Calculations on Au on Si's site next to C on Si's site in diamond cubic Si (space group Fd-3m) (charge +1, Cs but nearly C3v symmetry) with RPBE at r²SCAN's lattice yield a mean distance from C to 3 Si neighbours (for the defect's C, 64-site cell, one k-point) of 1.959 Å. With hybrid DFT (HSE06), we obtain for Al on the Dy site in cubic dysprosia (at the 8a Wyckoff position with 6 O nearest neighbours, average distance 2.28 Å) (remark: the carriers may be the host's own; a charge may not be stable; the host's gap may be too narrow; 4f levels left out) a transition level above valence band (+2/0) of 0.75 eV and a transition level below conduction band (+2/0) of 4.73 eV. With DFT (PBEsol), we obtain for the asymmetric 43.1° grain boundary (3 -15 5)/(13 -9 3) (Σ37) in fcc Rh (remark: not checked against measurements) a grain boundary energy of 1.79 J/m². With r²SCAN on rescaled PBEsol geometries, we obtain for an unsupported (100) film with a thickness of 2.96 nm, made of cubic CoAl (cobalt aluminide) (space group Pm-3m) (21 atomic layers, Al-terminated on both sides, T = 300 K, transport along [011]) (remark: not checked against measurements; a lower magnetic state may have been missed) a ballistic conductance per width (Fermi level shifted by -0.2 eV) of 16.3 G₀/nm, a ballistic conductance per width (Fermi level shifted by -0.1 eV) of 16.3 G₀/nm, a ballistic conductance per width (Fermi level shifted by +0.1 eV) of 18.4 G₀/nm and a ballistic conductance per width (Fermi level shifted by +0.2 eV) of 24.2 G₀/nm. With transition-state theory on optB88-vdW//r²SCAN+rVV10, we obtain for the reaction O-H* + HfCpCl3 → O-Hf(C5H5)Cl2* + HCl (HfCpCl3 = trichloro(cyclopentadienyl)hafnium) on amorphous TiO2 film surface with an areal OH density of 4.1/nm² (supercell area 1.46 nm², p_gas = 10 Pa) (remark: r2SCAN+rVV10 missed its lab check on sticking probabilities; one patch of a glass that a learned potential made; with estimated vibrations) a log10 of the net rate per site in s⁻¹, ignoring competing reactions (150 °C) of 4.1, a log10 of the net rate per site in s⁻¹, ignoring competing reactions (250 °C) of 4.1, a log10 of the net rate per site in s⁻¹, ignoring competing reactions (350 °C) of 4.1 and a log10 of the net rate per site in s⁻¹, ignoring competing reactions (450 °C) of 4.0. With B2GP-PLYP-D3(BJ)//ωB97X-D3(BJ), we obtain for the gas-phase ion-pair formation e⁻ + AlH2(OtBu) → AlH2⁻ + OtBu⁺ (rearranged) + e⁻ (remark: not checked against measurements) a thermochemical threshold energy at 0 K of 9.95 eV. In experiments on AlB2 (P6/mmm), the formation enthalpy is -16 kcal/mol (298 K). Calculations on AlB2 (space group P6/mmm) with rev-vdW-DF2 (remark: not checked against measurements) yield an energy of formation of -0.05 eV per atom. Calculations on a (001) SrTiO3/BaZrO3 perovskite SL (1 and 1 cation planes in turn, stress-free, space group Pc, pseudocubic axes a ≤ b) with DFT (PBEsol) (remark: not checked against measurements; omits the quantum motion that keeps real SrTiO3 non-polar) yield a mean polar displacement of Ti along a of 0.142 Å, a mean polar displacement of Ti along b of 0.142 Å and a mean polar displacement of Ti along c of 0.059 Å. Calculations on rock salt-type AlN:Zn,Si (4.17% Zn, 4.17% Si, relative to all cations) (stress-free, Al44Zn2Si2N48 SQS supercell, one configuration) with r²SCAN+rVV10 (remark: not checked against measurements) yield a lattice constant a of 4.040 Å. Calculations on dichlorobis(cyclopentadienyl)hafnium adsorbed on a full inhibitor layer of bis(dimethylamino)dimethylsilane (bound by SiMe2(NMe2)2 + H* → SiC4H12N* + C2H7N; 2.1 per nm²) on amorphous SiO2 with 4.1 OH per nm² (1.45 nm² cell) with r²SCAN+rVV10 (remark: one patch of a glass that a learned potential made; the slab has a lower form) yield a shortest distance from the molecule's H to the surface's O of 2.32 Å, a height of the precursor's Hf above the undisturbed layer's top heavy atom of 1.4 Å and a net Bader charge of the adsorbed molecule of 0.00 e. With hybrid DFT (HSE06), we obtain for interstitial N in o-hafnia (space group Pca21) (remark: a lower state may be missing; the host's gap may be too narrow; this method missed its lab check) a transition level above valence band (+1/0) of 2.22 eV, a transition level below conduction band (+1/0) of 3.85 eV, a transition level above valence band (0/-1) of 2.69 eV, a transition level below conduction band (0/-1) of 3.39 eV, a transition level above valence band (-1/-3) of 3.54 eV and a transition level below conduction band (-1/-3) of 2.53 eV. Calculations on the reactant-side complex (gas-phase protolysis, MoOCl4 + N2H4 → MoO(NH2NH)Cl3 + HCl) (spin-zero state) with r²SCAN-D4//ωB97X-D3(BJ) (remark: not checked against measurements) yield an enthalpy at 298 K relative to the separated reactants of -90.0 kJ/mol. With rev-vdW-DF2, we obtain for Mn/1H-TaS2 free-standing monolayer with one S2 double vacancy, both S atoms of a column removed (one Mn atom) (remark: the same calculation in r2SCAN+rVV10 missed its lab check) a binding energy (at its deepest site, against the free atom, positive if bound) of 3.49 eV, an energy relative to the free atom (at the transition state for passing through) of -1.67 eV, an energy relative to bulk Mn (at its deepest site) of 0.45 eV, an energy relative to bulk Mn (at the transition state for passing through) of 2.27 eV, an energy relative to an adatom on the pristine sheet (at its deepest site) of 0.13 eV and an energy relative to an adatom on the pristine sheet (at the transition state for passing through) of 1.95 eV. With DFT (r2SCAN), we obtain for Ta (space group Im-3m) (under a constant hydrostatic pressure of 4 GPa, in shear on (112) along [-1-11], other stresses relaxed, stress and strain counted from the hydrostatic state) a strain normal to the plane (at 1.4% shear strain) of 0.1 %, a strain normal to the plane (at 3.5% shear strain) of 0.3 %, a strain normal to the plane (at 7% shear strain) of 0.5 %, a strain normal to the plane (at 10.5% shear strain) of 0.8 % and a strain normal to the plane (at 14% shear strain) of 0.7 %. Calculations on Pt on Zr's site in monoclinic ZrO2 (space group P21/c) (in its lowest form at each charge) with DD-r²SCAN (remark: not checked against measurements) yield a lowest principal value of the elastic dipole (positive if it expands the crystal) (charge 0) of -10.9 eV, a middle principal value of the elastic dipole (positive if it expands the crystal) (charge 0) of -0.6 eV and a highest principal value of the elastic dipole (positive if it expands the crystal) (charge 0) of 4.8 eV. With PBE0-D3(BJ)/SMD//B3LYP-D4, we obtain for HF-induced Si-Br cleavage in Si(SiH3)3-Br (halogen-etched Si cluster model, aqueous) (3 extra explicit H2O, [etchant] = 1 M, associative pathway) (remark: this method missed its lab check; the change with temperature is unreliable; rough, as its top isn't a saddle) a log10 of the Eyring rate per bond in s⁻¹ (80 °C, 1 mol/L of etchant) of 4.5.